Simulation summary

HSE06 hybrid DFT gives Zr2ThCa3N6 (C2/m, No. 12) a calculated electronic band gap of 1.80 eV.
r2SCAN meta-GGA predicts that Ti5MoRh4 (P4/mmm) has a Ti–Rh nearest-neighbor distance of 2.64 Å and a Ti–Mo nearest-neighbor distance of 2.67 Å.
r2SCAN meta-GGA predicts that AlSiP3 (Pnma, No. 62) has an elastic shear modulus of 68.3 GPa, a Young's modulus (Y) of 164 GPa, a Poisson's ratio of 0.20, a density of 2.76 g/cm^3, a bulk modulus of 90.8 GPa and a universal anisotropy index A^U of 0.12.
r2SCAN meta-GGA gives InIrBa (P21/c, No. 14) an avg. Bader charge (Ba) of 1.24 e, an avg. Bader charge (Ir) of -1.31 e and an avg. Bader charge (In) of 0.07 e.
r2SCAN meta-GGA gives Zn4PbSiTeO10 (Pnma, No. 62) a number of electrons in occupied 6s states per Pb atom of 1.9, a normalized first moment of the occupied Pb 6s projected density of states about the VBM of -4.96 eV, a number of electrons in occupied 6p states per Pb atom of 0.9, a normalized first moment of the occupied Pb 6p projected density of states about the VBM of -3.09 eV, a number of electrons in occupied 3d states per Zn atom of 9.9 and a normalized first moment of the occupied Zn 3d projected density of states about the VBM of -4.33 eV.
r²SCAN+rVV10 shifted to the HSE06 gap gives RuNaCs2Cl6 (P-3m1, No. 164) a refractive index in the long-wavelength limit of 1.79, a high-frequency dielectric constant of 3.22, an index of refraction at 589 nm of 1.91, a long-wavelength refractive-index anisotropy of 0.031, a birefringence at 589 nm of 0.153 and an absorption threshold for vertical transitions at α = 1 μm⁻¹ of 2.15 eV.
r2SCAN meta-GGA gives Ga2CrV3N2 (P3m1, No. 156) a V_zz(Cr) of 0.43 ×10²¹ V/m², a (V_xx − V_yy)/V_zz at the Cr site of 0.60, an absolute value of eQV_zz/h at the chromium nucleus of 1.57 MHz and a highest Cr NQR frequency of 0.831 MHz.
r2SCAN meta-GGA gives Y6GeS5 (C2/m) (remark: metallic, and in good metals electrons carry most of the heat) a K/μ of 1.63, a longitudinal sound velocity v_L of 5.86 km/s, a transverse speed of sound of 3.41 km/s, a Debye sound velocity v_D of 3.78 km/s, a Debye temperature T_D of 402 K and a κ_L,min of 0.90 W/m-K.
r2SCAN meta-GGA predicts that Na4GaRh3S8 (R-3m) has an avg. Bader charge (Na) of 0.86 e, an avg. Bader charge (Ga) of 1.33 e, an avg. Bader charge (Rh) of 0.64 e and an avg. Bader charge (S) of -0.83 e.
r²SCAN shifted to the HSE06 gap gives RbAcSiO4 (P21/m) a refractive index in the long-wavelength limit of 1.67, a high-frequency dielectric constant of 2.79, an index of refraction at 589 nm of 1.69, a long-wavelength refractive-index anisotropy of 0.035, a birefringence at 589 nm of 0.036 and a V_d of 58.
r2SCAN meta-GGA predicts that Ga2InIr2 (P4/mbm, No. 127) has a volume-normalised absorption cross-section of a small spherical particle in water over 400–700 nm of 15 μm²/μm³ and a volume-normalised absorption cross-section of a small spherical particle in water over 700–1350 nm of 4.8 μm²/μm³.
r²SCAN+rVV10 predicts that IrTeI (P21/m, No. 11) has a number of electrons in occupied 5d states per Ir atom of 8.1, a normalized first moment of the occupied Ir 5d projected density of states about the VBM of -2.58 eV, a number of electrons in occupied 5s states per Te atom of 1.8, a normalized first moment of the occupied Te 5s projected density of states about the VBM of -11.62 eV, a number of electrons in occupied 5p states per Te atom of 4.0 and a normalized first moment of the occupied Te 5p projected density of states about the VBM of -3.44 eV.
r2SCAN meta-GGA predicts that Nb5SrO13 (Pbcm, No. 57) has a Sr-4d N(E_F) per eV per Sr atom of 0.006, a Nb-4d N(E_F) per eV per Nb atom of 0.37 and an O-2p N(E_F) per eV per O atom of 0.019.
r²SCAN+rVV10 predicts that C34H22N6O14Zn4 (P-1, No. 2) has a number of electrons in occupied 3d states per Zn atom of 10, a normalized first moment of the occupied Zn 3d projected density of states about the VBM of -4.21 eV, a number of electrons in occupied 2p states per C atom of 2.6, a normalized first moment of the occupied C 2p projected density of states about the VBM of -4.86 eV, a number of electrons in occupied 2p states per O atom of 4.9 and a normalized first moment of the occupied O 2p projected density of states about the VBM of -3.09 eV.
r2SCAN meta-GGA gives Au2Ag2PtPd2 (C2/m, No. 12) a calculated electronic band gap of 0.00 eV.
r2SCAN meta-GGA predicts that Ga3Au4Ba2Ge (P-4m2, No. 115) has an Im ε_inter at ħω = 3 eV of 6.6 and an Im ε_inter at ħω = 5 eV of 6.5.